[MACE-MPA-0 (machine-learned potential)] Cr6AlP (Pm-3), chlorine substituting for phosphorus (Cl_P), 1 in 4: substitution energy E_sub = 5.1 eV